Computed values

amorphous InGaZnO4 (cooled at 3 K/ps), O atom (bonded to 1 In and 2 Ga; to 2 In and 2 Ga without the defect; 3.25 Å from the defect) at an O vacancy (charge +2; the missing O was bonded to 1 In, 1 Ga and 2 Zn; nearest metals Zn at 1.8 Å, Zn at 1.8 Å, Ga at 2.7 Å, In at 3.0 Å and Zn at 3.0 Å) | HSE06 on r2SCAN geometries (remark: such values missed their lab check; a learned potential made the glass; includes a lasting rearrangement of the glass) | nuclear quadrupole coupling constant C_Q of ¹⁷O: -4.69 MHz